Calculated properties

In₃GaTe₄ (I4̄2m, No. 121) | r²SCAN+rVV10 | elongation of the equilibrium shape: 1.87 | flatness of the equilibrium shape: 1 | share of the equilibrium shape on its main form of face: 34 % | mean surface energy of the equilibrium shape: 0.346 J/m² | formation energy of a 5 nm particle: -0.269 eV per atom | sphericity of the equilibrium shape: 0.92
η-carbide-type Ti₄Cu₂O | r2SCAN (remark: the magnetic order is undecided) | largest atomic moment: 0.38 μB | magnetisation: 0.28 T | size of the spin polarisation at Fermi level: 23 % | lead of parallel spins over the best other order: 3 meV per magnetic atom
Fe₅Pt₃ (P4/mmm, No. 123) | r2SCAN | volume: 13.4 Å³ per atom
SiSeS (P2₁/c, No. 14) | r2SCAN | volume: 26.8 Å³ per atom
(013) Nb₅InC₂ surface (Immm, No. 71) | r2SCAN | work function: 3.77 eV
(114) La₃Ni₄P₄ surface (Immm, No. 71), no spin | r2SCAN | surface energy: 1.13 J/m²
CoZnSb₂ (P3̄m1, No. 164) | r2SCAN | shear modulus: 43 GPa | Young's modulus: 112 GPa
SrO₂ (Immm, No. 71) | HSE06 | calculated band gap: 4.19 eV